monoclinic InBr₃ in C2/m by HSE06+D3 => calculated least direct gap 3.84 eV
rutile-type OsO₂ by optB86b-vdW => energy of formation -1.05 eV per atom [expt.: formation enthalpy = -70.4 kcal/mol (298 K)]
orthorhombic CsLu₇S₁₁ in Cmce by vdW-DF2 => energy of formation -2.18 eV per atom
monoclinic RbBa₂P₅O₁₅ in Pc by LDA => calculated least direct gap 5.39 eV